* precursor complex in the gas-phase ligand metathesis of RhCl3 with GeH4 giving RhHCl2 and GeH3Cl, singlet state: ωB97X-D3(BJ) distance between the Rh and Cl atoms whose bond is broken in the reaction 2.22 Å, Mayer bond index of the Rh-Cl bond that the reaction cleaves 1.02, distance between the Ge and H atoms whose bond is broken in the reaction 1.64 Å, Mayer bond index of the Ge-H bond that the reaction cleaves 0.61, d(Rh–H) for the bond formed by the reaction 1.86 Å, Mayer bond order for the rhodium–hydrogen bond established in the course of the reaction 0.31